Computed values

Within WC, rhombohedral Ag2 Fe3 Ge1 in R-3m, #166 (remark: not the ground state; doubtful: it includes the strain energy of another functional's geometry) is found to have a heat of formation of 0.18 eV/atom.
When unstrained CdS (hexagonal, P63mc) is measured, the electron mass is 0.21 m_e. wurtzite CdS (+0.5% strain applied along the [1-100] axis) was studied in r²SCAN, where its conduction-band effective mass equals 0.16 m0.
rhombohedral Cd3 Mg2 S2 Te3 in R3m, #160 was studied in MACE-MPA-0 (machine-learned potential) (remark: without LO-TO splitting), where its highest phonon wavenumber at q = 0 (without LO–TO splitting) equals 274 cm⁻¹.
NiAgCu6 in P2/m (at 7.5 GPa) was studied in HSE06, where its average volume per atom equals 11.9 Å³ per atom.
Within MACE-MPA-0 (machine-learned potential), tetragonal Ge1 Hf2 in I4/mcm, #140 (+1.5% strain applied along the [001] axis) is found to have an average volume per atom of 19.5 Å³ per atom.
tetragonal Al4 Cr1 in I4/m, #87 (NSP calculation) was studied in vdW-DF-cx (remark: doubtful: it includes the strain energy of another functional's geometry), where its energy difference ΔE relative to the ferromagnetically initialised solution equals 18.27 meV per Cr atom.
Within r²SCAN, Zr2RuSi2 in Immm is found to have a near-Fermi-level density of states (DOS, window half-width ≈ 0.2 eV) of 0.514 states/eV per atom.
Cs2Cu2SnTe4 in C222 was studied in HSE06, where its optical absorption threshold at 10 per micron equals 2.553 eV, its R at 589 nm equals 21.28 %, its index of refraction at 589 nm equals 2.666, its absorption index k at 589 nm equals 0.329, its index of refraction at 193 nm equals 1.813 and its absorption index k at 193 nm equals 1.863.